SnK2GeBr6 in Pm | HSE06@PBE | calculated lowest direct bandgap: 3.488 eV
InAlO3 in Cm | HSE06@PBE | calculated lowest direct bandgap: 3.760 eV
YSc2AlN4 in C2/m, +2% biaxial strain in the (100) plane, other dimensions held | DFT-PBE | calculated lowest direct bandgap: 1.333 eV
TiO2 in P3221 | DFT-PBE | calculated lowest direct bandgap: 3.368 eV [expt.: TiO2 (anatase, I41/amd): smallest direct gap = 3.5 eV]
cubic perovskite ZrPbO3 | DFT-PBEsol | calculated lowest direct bandgap: 2.357 eV
cubic perovskite TiCaO3 | DFT-PBEsol | calculated lowest direct bandgap: 2.332 eV [expt.: TiCaO3 (orthorhombic perovskite, Pnma): smallest direct gap = 3.5 eV (Gamma-Gamma, approximate)]
Ga2AlSb3 in I-4m2, -2% biaxial strain in the (001) plane | PBE+D3(BJ) | calculated lowest direct bandgap: 0.498 eV
Ga8Te2Se5S in P3m1, -1.5% uniaxial strain along [11-20] | PBE+D3(BJ) | calculated lowest direct bandgap: 0.281 eV